Simulation summary

formula & case & method & remark & result \\
\hline
R3m-phase InGaZnO$_4$ doped on the Zn site at Sr/(Sr + Zn) = 25 at.% (3.1×10²¹ Sr atoms/cm³) & crystal with separate Ga and Zn layers, neutral dopants in a periodic supercell, undoped r2SCAN lattice parameters, without SOC & LAK on r²SCAN geometries & not checked against measurements & conduction-band velocity normalised to the undoped value, after correction for supercell folding, at the energy to which one electron per dopant would fill the band 1; conduction-band unfolding weight at the nominal Fermi energy for one electron per impurity 89 %; fraction of conduction-band weight on strontium at the level one electron per dopant would fill to 1.1 %; contribution of the replaced host atom to the conduction band before doping, at the Fermi level for one electron per dopant 2.0 % \\
3C-SiC (F-43m) with Ga on 3.7% of the Si sites (1.8×10²¹ cm⁻³) & periodic array of neutral dopants, at the undoped r2SCAN lattice, no spin-orbit coupling & r2SCAN & not checked against measurements & zone-folding-corrected Fermi velocity ratio v$_F$(doped)/v$_F$(undoped band) 0.92; spectral weight of the unfolded band at the Fermi surface 79 %; Ga contribution to the band at the Fermi level 7.0 %; pre-doping band weight on the replaced atom at E$_F$ 1.0 % \\
Al-doped Si (Fd-3m, 9.2×10²⁰ cm⁻³, 1.85 at.% substitutional Al) & without spin-orbit coupling, periodic arrangement of neutral dopant atoms, undoped bulk r2SCAN cell dimensions & HSE06 on r²SCAN geometries & not checked against measurements & zone-folding-corrected Fermi velocity ratio v$_F$(doped)/v$_F$(undoped band) 0.98; spectral weight of the unfolded band at the Fermi surface 84 %; Al contribution to the band at the Fermi level 5.5 %; pre-doping band weight on the replaced atom at E$_F$ 1.9 % \\
F-43m SiGe host with antimony incorporated at 3.7% of the silicon lattice positions (8.7×10²⁰ cm⁻³) & ordered alloy, neutral dopants in a periodic supercell, undoped r2SCAN lattice parameters, without SOC & r2SCAN & not checked against measurements & zone-folding-corrected Fermi velocity ratio v$_F$(doped)/v$_F$(undoped band) 1; spectral weight of the unfolded band at the Fermi surface 99 %; Sb contribution to the band at the Fermi level 4.9 %; pre-doping band weight on the replaced atom at E$_F$ 1.7 % \\
SiGe (F-43m) with B on 0.926% of the Si sites (2.2×10²⁰ cm⁻³) & ordered alloy, periodic array of neutral dopants, at the undoped r2SCAN lattice, no spin-orbit coupling & TASK on r²SCAN geometries & not checked against measurements & zone-folding-corrected Fermi velocity ratio v$_F$(doped)/v$_F$(undoped band) 1; spectral weight of the unfolded band at the Fermi surface 99 %; B contribution to the band at the Fermi level 0.7 %; pre-doping band weight on the replaced atom at E$_F$ 0.4 % \\
2H-MoTe2 (P63/mmc) with Ta on 3.12% of the Mo sites (4.1×10²⁰ cm⁻³) & bulk layered crystal, periodic array of neutral dopants, at the undoped r2SCAN+rVV10 lattice, no spin-orbit coupling & LAK on r²SCAN+rVV10 geometries & not checked against measurements & zone-folding-corrected Fermi velocity ratio v$_F$(doped)/v$_F$(undoped band) 1.01; spectral weight of the unfolded band at the Fermi surface 72 %; Ta contribution to the band at the Fermi level 4.7 %; pre-doping band weight on the replaced atom at E$_F$ 2.4 % \\
Ge (Fd-3m) with Si on 0.463% of the Ge sites (2.0×10²⁰ cm⁻³) & periodic array of neutral dopants, at the undoped r2SCAN lattice, no spin-orbit coupling, conduction band edge taken at L & r2SCAN & not checked against measurements & conduction-band velocity normalised to the undoped value, after correction for supercell folding, at the energy to which one electron per dopant would fill the band 1; conduction-band unfolding weight at the nominal Fermi energy for one electron per impurity 100 %; fraction of conduction-band weight on silicon at the level one electron per dopant would fill to 0.4 %; contribution of the replaced host atom to the conduction band before doping, at the Fermi level for one electron per dopant 0.5 % \\
2H-MoS$_2$:P (P63/mmc, [P] = 7.7×10²⁰ cm⁻³, 2.08% of S sites) & layered bulk crystal, periodic neutral dopants, pristine r2SCAN+rVV10 cell, no SOC & HSE06 on r²SCAN+rVV10 geometries & not checked against measurements & zone-folding-corrected Fermi velocity ratio v$_F$(doped)/v$_F$(undoped band) 1; spectral weight of the unfolded band at the Fermi surface 81 %; P contribution to the band at the Fermi level 6.9 %; pre-doping band weight on the replaced atom at E$_F$ 0.7 % \\
F-43m InAs host with tin incorporated at 1.56% of the indium lattice positions (2.8×10²⁰ cm⁻³) & periodic impurity array (q = 0), undoped r2SCAN+rVV10 latt. params., w/o SOC & LAK on r²SCAN geometries & not checked against measurements & zone-folding-corrected Fermi velocity ratio v$_F$(doped)/v$_F$(undoped band) 0.94; spectral weight of the unfolded band at the Fermi surface 89 %; Sn contribution to the band at the Fermi level 7.5 %; pre-doping band weight on the replaced atom at E$_F$ 0.9 % \\
ZnO (P63mc) with H on 2.78% of the O sites (1.2×10²¹ cm⁻³) & periodic array of neutral dopants, at the undoped r2SCAN lattice, site symmetry 3m, no spin-orbit coupling & r2SCAN & not checked against measurements; another form is close in energy, and other methods may prefer it & zone-folding-corrected Fermi velocity ratio v$_F$(doped)/v$_F$(undoped band) 0.87; spectral weight of the unfolded band at the Fermi surface 86 %; H contribution to the band at the Fermi level 0.8 %; pre-doping band weight on the replaced atom at E$_F$ 1.6 % \\
F-43m GaAs host with tellurium incorporated at 3.12% of the arsenic lattice positions (6.9×10²⁰ cm⁻³) & without spin-orbit coupling, periodic arrangement of neutral dopant atoms, undoped bulk r2SCAN cell dimensions & LAK on r²SCAN geometries & not checked against measurements & zone-folding-corrected Fermi velocity ratio v$_F$(doped)/v$_F$(undoped band) 1; spectral weight of the unfolded band at the Fermi surface 98 %; Te contribution to the band at the Fermi level 2.0 %; pre-doping band weight on the replaced atom at E$_F$ 1.2 % \\
3C-SiC (space group F-43m) doped with 1.8×10²¹ cm⁻³ N occupying 3.7% of the C sites & without spin-orbit coupling, periodic arrangement of neutral dopant atoms, undoped bulk r2SCAN cell dimensions & r2SCAN & not checked against measurements & zone-folding-corrected Fermi velocity ratio v$_F$(doped)/v$_F$(undoped band) 0.99; spectral weight of the unfolded band at the Fermi surface 96 %; N contribution to the band at the Fermi level 2.8 %; pre-doping band weight on the replaced atom at E$_F$ 1.1 % \\
ZnO (P63mc) with Mo on 2.78% of the Zn sites (1.2×10²¹ cm⁻³) & periodic array of neutral dopants, at the undoped r2SCAN lattice, site symmetry 3m, no spin-orbit coupling & r2SCAN & not checked against measurements & zone-folding-corrected Fermi velocity ratio v$_F$(doped)/v$_F$(undoped band) 0.94; spectral weight of the unfolded band at the Fermi surface 92 %; Mo contribution to the band at the Fermi level 3.6 %; pre-doping band weight on the replaced atom at E$_F$ 1.2 % \\
ZnO (P63mc) with Se on 6.25% of the O sites (2.6×10²¹ cm⁻³) & periodic array of neutral dopants, at the undoped r2SCAN lattice, no spin-orbit coupling & LAK on r²SCAN geometries & not checked against measurements & conduction-band velocity normalised to the undoped value, after correction for supercell folding, at the energy to which one electron per dopant would fill the band 1.02; conduction-band unfolding weight at the nominal Fermi energy for one electron per impurity 89 %; fraction of conduction-band weight on selenium at the level one electron per dopant would fill to 2.9 %; contribution of the replaced host atom to the conduction band before doping, at the Fermi level for one electron per dopant 3.5 % \\
ZnO (P63mc) with Lu on 6.25% of the Zn sites (2.6×10²¹ cm⁻³) & periodic array of neutral dopants, at the undoped r2SCAN lattice, no spin-orbit coupling & LAK on r²SCAN geometries & not checked against measurements & zone-folding-corrected Fermi velocity ratio v$_F$(doped)/v$_F$(undoped band) 1; spectral weight of the unfolded band at the Fermi surface 97 %; Lu contribution to the band at the Fermi level 3.2 %; pre-doping band weight on the replaced atom at E$_F$ 2.7 % \\
3C-SiC (space group F-43m) doped with 3.0×10²¹ cm⁻³ Sn occupying 6.25% of the Si sites & without spin-orbit coupling, periodic arrangement of neutral dopant atoms, undoped bulk r2SCAN cell dimensions & LAK on r²SCAN geometries & not checked against measurements & conduction-band velocity normalised to the undoped value, after correction for supercell folding, at the energy to which one electron per dopant would fill the band 0.99; conduction-band unfolding weight at the nominal Fermi energy for one electron per impurity 97 %; fraction of conduction-band weight on tin at the level one electron per dopant would fill to 7.8 %; contribution of the replaced host atom to the conduction band before doping, at the Fermi level for one electron per dopant 4.8 % \\
Bi-doped 3C-SiC (F-43m, 7.6×10²⁰ cm⁻³, 1.56% of C sites substituted) & without spin-orbit coupling, periodic arrangement of neutral dopant atoms, undoped bulk r2SCAN cell dimensions & HSE06 on r²SCAN geometries & not checked against measurements & zone-folding-corrected Fermi velocity ratio v$_F$(doped)/v$_F$(undoped band) 1.04; spectral weight of the unfolded band at the Fermi surface 77 %; Bi contribution to the band at the Fermi level 3.9 %; pre-doping band weight on the replaced atom at E$_F$ 0.4 % \\
Sb-doped Si (Fd-3m, 9.2×10²⁰ cm⁻³, 1.85 at.% substitutional Sb) & without spin-orbit coupling, periodic arrangement of neutral dopant atoms, undoped bulk r2SCAN cell dimensions & r2SCAN & not checked against measurements & zone-folding-corrected Fermi velocity ratio v$_F$(doped)/v$_F$(undoped band) 1; spectral weight of the unfolded band at the Fermi surface 98 %; Sb contribution to the band at the Fermi level 5.2 %; pre-doping band weight on the replaced atom at E$_F$ 1.9 % \\
zirconium-doped SnO$_2$ (space group P42/mnm) with 4.17% of the tin substituted (1.1×10²¹ dopant atoms/cm³) & without spin-orbit coupling, periodic arrangement of neutral dopant atoms, undoped bulk r2SCAN cell dimensions & r2SCAN & not checked against measurements & conduction-band velocity normalised to the undoped value, after correction for supercell folding, at the energy to which one electron per dopant would fill the band 0.96; conduction-band unfolding weight at the nominal Fermi energy for one electron per impurity 95 %; fraction of conduction-band weight on zirconium at the level one electron per dopant would fill to 0.4 %; contribution of the replaced host atom to the conduction band before doping, at the Fermi level for one electron per dopant 2.2 % \\
InGaZnO$_4$ (R3m) with [Lu_Zn] = 7.7×10²⁰ cm⁻³ (6.25% of all Zn sites) & crystal with separate Ga and Zn layers, neutral dopants in a periodic supercell, undoped r2SCAN lattice parameters, without SOC & TASK on r²SCAN geometries & not checked against measurements & zone-folding-corrected Fermi velocity ratio v$_F$(doped)/v$_F$(undoped band) 1; spectral weight of the unfolded band at the Fermi surface 99 %; Lu contribution to the band at the Fermi level 0.5 %; pre-doping band weight on the replaced atom at E$_F$ 0.5 % \\
tantalum-doped 2H-MoS$_2$ (P63/mmc) at a doping concentration of 2.3×10²¹ cm⁻³ (12.5% of Mo sites) & layered bulk crystal, periodic neutral dopants, pristine r2SCAN+rVV10 cell, no SOC & TASK on r²SCAN+rVV10 geometries & not checked against measurements; the band is ill-defined at some k-points & zone-folding-corrected Fermi velocity ratio v$_F$(doped)/v$_F$(undoped band) 1.05; spectral weight of the unfolded band at the Fermi surface 78 %; Ta contribution to the band at the Fermi level 3.5 %; pre-doping band weight on the replaced atom at E$_F$ 8.0 % \\
2H-MoS$_2$:As (P63/mmc, [As] = 3.7×10²⁰ cm⁻³, 1% of S sites) & layered bulk crystal, periodic neutral dopants, pristine r2SCAN+rVV10 cell, no SOC & LAK on r²SCAN+rVV10 geometries & not checked against measurements & zone-folding-corrected Fermi velocity ratio v$_F$(doped)/v$_F$(undoped band) 0.97; spectral weight of the unfolded band at the Fermi surface 91 %; As contribution to the band at the Fermi level 2.0 %; pre-doping band weight on the replaced atom at E$_F$ 0.3 % \\
R3m-phase InGaZnO$_4$ doped on the Ga site at Si/(Si + Ga) = 11.1 at.% (1.4×10²¹ Si atoms/cm³) & crystal with separate Ga and Zn layers, neutral dopants in a periodic supercell, undoped r2SCAN lattice parameters, without SOC & HSE06 on r²SCAN geometries & not checked against measurements & zone-folding-corrected Fermi velocity ratio v$_F$(doped)/v$_F$(undoped band) 1.02; spectral weight of the unfolded band at the Fermi surface 98 %; Si contribution to the band at the Fermi level 0.9 %; pre-doping band weight on the replaced atom at E$_F$ 1.8 % \\
β-Ga2O3 (C2/m) with Mo on 2.5% of the Ga sites (9.5×10²⁰ cm⁻³) & periodic array of neutral dopants, site beside 6 O, at the undoped r2SCAN lattice, no spin-orbit coupling & r2SCAN & not checked against measurements & conduction-band velocity normalised to the undoped value, after correction for supercell folding, at the energy to which one electron per dopant would fill the band 0.99; conduction-band unfolding weight at the nominal Fermi energy for one electron per impurity 98 %; fraction of conduction-band weight on molybdenum at the level one electron per dopant would fill to 0.6 %; contribution of the replaced host atom to the conduction band before doping, at the Fermi level for one electron per dopant 1.3 % \\
ZnO (P63mc) at a doping level of 1.2×10²¹ cm⁻³ (2.78% substitution of Zn by Sc) & without spin-orbit coupling, periodic arrangement of neutral dopant atoms, undoped bulk r2SCAN cell dimensions & LAK on r²SCAN geometries & not checked against measurements & zone-folding-corrected Fermi velocity ratio v$_F$(doped)/v$_F$(undoped band) 0.99; spectral weight of the unfolded band at the Fermi surface 98 %; Sc contribution to the band at the Fermi level 1.1 %; pre-doping band weight on the replaced atom at E$_F$ 1.2 % \\
F-43m SiGe host with tin incorporated at 3.7% of the germanium lattice positions (8.7×10²⁰ cm⁻³) & ordered alloy, neutral dopants in a periodic supercell, undoped r2SCAN lattice parameters, without SOC & HSE06 on r²SCAN geometries & not checked against measurements & conduction-band velocity normalised to the undoped value, after correction for supercell folding, at the energy to which one electron per dopant would fill the band 1; conduction-band unfolding weight at the nominal Fermi energy for one electron per impurity 99 %; fraction of conduction-band weight on tin at the level one electron per dopant would fill to 2.1 %; contribution of the replaced host atom to the conduction band before doping, at the Fermi level for one electron per dopant 2.0 % \\
In-doped Ge (Fd-3m, 8.1×10²⁰ cm⁻³, 1.85 at.% substitutional In) & periodic neutral impurities, r2SCAN lattice of the undoped host, spin-orbit coupling neglected, conduction band minimum taken at the L point & r2SCAN & not checked against measurements & zone-folding-corrected Fermi velocity ratio v$_F$(doped)/v$_F$(undoped band) 0.99; spectral weight of the unfolded band at the Fermi surface 85 %; In contribution to the band at the Fermi level 6.3 %; pre-doping band weight on the replaced atom at E$_F$ 1.9 % \\
F-43m SiGe host with bismuth incorporated at 0.926% of the germanium lattice positions (2.2×10²⁰ cm⁻³) & ordered alloy, neutral dopants in a periodic supercell, undoped r2SCAN lattice parameters, without SOC & r2SCAN & not checked against measurements & zone-folding-corrected Fermi velocity ratio v$_F$(doped)/v$_F$(undoped band) 0.90; spectral weight of the unfolded band at the Fermi surface 94 %; Bi contribution to the band at the Fermi level 3.4 %; pre-doping band weight on the replaced atom at E$_F$ 0.5 % \\
F-43m InP host with beryllium incorporated at 3.7% of the indium lattice positions (7.3×10²⁰ cm⁻³) & periodic impurity array (q = 0), undoped r2SCAN+rVV10 latt. params., w/o SOC & LAK on r²SCAN geometries & not checked against measurements & zone-folding-corrected Fermi velocity ratio v$_F$(doped)/v$_F$(undoped band) 0.97; spectral weight of the unfolded band at the Fermi surface 98 %; Be contribution to the band at the Fermi level 0.5 %; pre-doping band weight on the replaced atom at E$_F$ 1.0 % \\
germanium-doped SnO$_2$ (space group P42/mnm) with 4.17% of the tin substituted (1.1×10²¹ dopant atoms/cm³) & without spin-orbit coupling, periodic arrangement of neutral dopant atoms, undoped bulk r2SCAN cell dimensions & r2SCAN & not checked against measurements & conduction-band velocity normalised to the undoped value, after correction for supercell folding, at the energy to which one electron per dopant would fill the band 1; conduction-band unfolding weight at the nominal Fermi energy for one electron per impurity 99 %; fraction of conduction-band weight on germanium at the level one electron per dopant would fill to 2.6 %; contribution of the replaced host atom to the conduction band before doping, at the Fermi level for one electron per dopant 2.2 % \\
Si$_3$Ge (space group P-4m2) in which Al replaces 2.08% of the Si atoms (7.5×10²⁰ cm⁻³) & ordered alloy, periodic array of neutral dopants, site beside 2 Si and 2 Ge, at the undoped r2SCAN lattice, site symmetry mm2, no spin-orbit coupling & TASK on r²SCAN geometries & not checked against measurements; another form is close in energy, and other methods may prefer it & zone-folding-corrected Fermi velocity ratio v$_F$(doped)/v$_F$(undoped band) 0.98; spectral weight of the unfolded band at the Fermi surface 92 %; Al contribution to the band at the Fermi level 2.8 %; pre-doping band weight on the replaced atom at E$_F$ 1.4 % \\
3C-SiC (space group F-43m) doped with 3.0×10²¹ cm⁻³ Al occupying 6.25% of the Si sites & without spin-orbit coupling, periodic arrangement of neutral dopant atoms, undoped bulk r2SCAN cell dimensions & HSE06 on r²SCAN geometries & not checked against measurements & zone-folding-corrected Fermi velocity ratio v$_F$(doped)/v$_F$(undoped band) 0.97; spectral weight of the unfolded band at the Fermi surface 78 %; Al contribution to the band at the Fermi level 4.3 %; pre-doping band weight on the replaced atom at E$_F$ 1.8 % \\